Simulation summary

compound, space group, theory, result
orthorhombic La2Cu2Ge3, "Cmcm, orthorhombic", r2SCAN, unscreened Drude plasma energy 2.37 eV; lowest of the three principal unscreened plasma energies 1.45 eV; lowest plasmon energy ħω_pl 14.37 eV; αs (opaque sample) 49 %; visible light transmittance of a 10 nm film 21 %; hyperbolic bandwidth 0.00 eV
cubic V2WCr, "F-43m, cubic", r2SCAN, "CIELAB lightness L* 81; CIELAB a* (+ red, − green) -1; CIELAB b* 3; C*ab 3"
trigonal NaCaNpCl6, "P-31c, trigonal", r2SCAN+rVV10, Np atomic magnetic moment μ(Np) 3.68 μ_B
Sc6TeO12, R-3, r2SCAN, nearest-neighbour bond length d(Te–O) 1.92 Å; nearest-neighbour bond length d(Sc–O) 2.04 Å
cubic TiFePtAl, "F-43m, cubic", r2SCAN, electronic density of states N(EF) with SO coupling 0.31 per eV per atom; cohesive energy with SOC 5.26 eV per atom
trigonal tricalcium diphosphide, "P-3m1, trigonal", r2SCAN+rVV10, effective hole mass parallel to the ab plane 2.0 m_0; effective mass of holes in the c direction 0.31 m_0
orthorhombic W2Ir5Pt, "Amm2, orthorhombic", r2SCAN, number of electrons in occupied 5d states per W atom 4.8; occupied W 5d band centre relative to EF -4.09 eV; number of electrons in occupied 5d states per Ir atom 7.9; occupied Ir 5d band centre relative to EF -4.14 eV; number of electrons in occupied 5d states per Pt atom 8.8; occupied Pt 5d band centre relative to EF -4.93 eV
orthorhombic SrCaPtGa, "Amm2, orthorhombic", r2SCAN, D(EF) 0.56 per eV per atom
monoclinic Tl2Mn2TiTe6, "C2/m, monoclinic", r2SCAN+rVV10, computed energy gap including spin-orbit interaction 0.00 eV
Au2SbSe, Cm, r2SCAN, elastic tensor component C46 9.6 GPa
tetragonal La2Pd3CuP4, "P-4m2, tetragonal", r2SCAN, "CIELAB lightness L* 71; CIELAB a* (+ red, − green) -3; CIELAB b* -2; C*ab 4"
orthorhombic BaSn2O3, "Imma, orthorhombic", r2SCAN, r²SCAN energy gap without spin-orbit interaction 0.93 eV